Calculated properties

crystal & case & method & remark & harmonic wavenumber [cm-1] \\
\hline
clean Si(001)-2×1 & band of the bend of SiH bonded to two Si and Sn (the higher in wavenumber of 2 such; one mode per cell) at the reacting site after the step SiH4(g) → SiH3* + H* (at the two atoms of one dimer (bare Si and bare Sn)), 2.4 nm² cell & PBEsol & the product may have lower forms & 587 \\